Calculated properties

ordered Cs0.5Rb0.5ScO2 (space group P-6m2) by MACE-MPA-0 (machine-learned potential) → average volume per atom 15.9 Å³/atom
GeNi2PdPtSi (space group P4mm), -0.8% [110] uniaxial strain by DFT (r2SCAN) → electronic density of states near the Fermi level (within about 0.2 eV) 0.167 states/eV per atom, strain energy Es 0.644 meV atom⁻¹, σ (uniaxial, tension positive) -1.947 GPa
CNiRh2Zn (space group P4/mmm) by DFT-PBEsol → lowest zone-center optical phonon frequency (negative if imaginary) 94.10 1/cm
Al2CuPt (space group P-6m2) by SOGGA11 → lowest zone-center optical phonon frequency (negative if imaginary) 70.52 1/cm
AgAlCs2F6 (space group Fm-3m) by DD-RSH-CAM → calculated Eg (direct) 9.139 eV
S2Se4V2W (space group Cm) by DFT (LDA) → magnetic moment 0.00 μB/atom
double perovskite La2LiNbO6 by DFT (r2SCAN) → ε(0) 33.7
CaNi4O8 (space group R-3m) by hybrid DFT (HSE06) → calculated energy band gap 1.62 eV
ordered Cd0.8Mg0.2Se0.8Te0.2 (space group Imm2) by DFT (LDA) → electron effective mass 0.06 m_e
Li2MgZnH6 (space group R3) by r²SCAN+D3(BJ) → relative permittivity εr (electronic contribution, averaged over directions) 4.376, directionally averaged long-wavelength refractive index 2.092, refractive index difference ne − no 0.030
As2CaK2Mg (space group P-4m2) by HISS → lowest zone-center optical phonon frequency (negative if imaginary) 74.14 1/cm
Ir3Te8 (space group R-3) by DFT (r2SCAN) (remark: without LO-TO splitting) → maximum zone-center phonon frequency (no LO-TO splitting) 183 1/cm